Computed values

Task: estimate the r2SCAN result for Ti2MnRu (space group P4/mmm).
Answer: Ti–Mn nearest-neighbor distance 2.63 Å and Ti–Ru nearest-neighbor distance 2.63 Å

Task: estimate the r2SCAN result for tetragonal Ga3BaGe (space group I4mm, no. 107).
Answer: Ga–Ge nearest-neighbor distance 2.59 Å, shortest Ga–Ga distance 2.65 Å and Ba–Ga nearest-neighbor distance 3.47 Å

Q: What does r2SCAN give for monoclinic Au6AgHf (space group C2/m, no. 12)?
A: The shortest Au–Au distance is 2.87 Å, the Hf–Au nearest-neighbor distance is 2.90 Å and the Ag–Au nearest-neighbor distance is 2.92 Å.

Task: estimate the r²SCAN+rVV10 result for K3Nd2SmSe6 (space group C2/m).
Answer: Sm–Se nearest-neighbor distance 2.94 Å, Nd–Se nearest-neighbor distance 2.97 Å and K–Se nearest-neighbor distance 3.28 Å

Task: estimate the r2SCAN result for tetragonal Tl3Pr5 (space group I4/mcm, no. 140).
Answer: shortest Pr–Pr distance 3.18 Å, shortest Tl–Tl distance 3.18 Å and Pr–Tl nearest-neighbor distance 3.28 Å

Task: estimate the r²SCAN+U result for NaLiFe2Si4O12 (space group C2).
Answer: Si–O nearest-neighbor distance 1.60 Å, Fe–O nearest-neighbor distance 1.92 Å, Li–O nearest-neighbor distance 2.02 Å and Na–O nearest-neighbor distance 2.34 Å

Q: What does r2SCAN give for NbNi2Cu (space group Pmmn)?
A: The Ni–Cu nearest-neighbor distance is 2.48 Å and the Nb–Ni nearest-neighbor distance is 2.54 Å.

Q: What does r2SCAN give for orthorhombic Co2Pr2SiC (space group Immm, no. 71)?
A: The Co–C nearest-neighbor distance is 1.78 Å, the Co–Si nearest-neighbor distance is 2.32 Å and the Pr–C nearest-neighbor distance is 2.62 Å.

Q: What does r2SCAN give for orthorhombic Y14LaCa (space group Amm2, no. 38)?
A: The shortest Y–Y distance is 3.57 Å, the Ca–Y nearest-neighbor distance is 3.64 Å and the La–Y nearest-neighbor distance is 3.64 Å.

Q: What does r2SCAN give for monoclinic Ga3Ag2La2 (space group C2/m, no. 12)?
A: The shortest Ga–Ga distance is 2.55 Å, the Ag–Ga nearest-neighbor distance is 2.70 Å and the La–Ga nearest-neighbor distance is 3.21 Å.

Q: What does r²SCAN+rVV10 give for trigonal Y2Cs2Te3Se (space group P3m1, no. 156)?
A: The Y–Se nearest-neighbor distance is 2.94 Å, the Y–Te nearest-neighbor distance is 3.08 Å, the Cs–Se nearest-neighbor distance is 3.61 Å and the Cs–Te nearest-neighbor distance is 3.74 Å.

Task: estimate the r²SCAN+U result for monoclinic Ti9La4Si4O30 (space group C2/m, no. 12).
Answer: Si–O nearest-neighbor distance 1.59 Å, Ti–O nearest-neighbor distance 1.83 Å and La–O nearest-neighbor distance 2.48 Å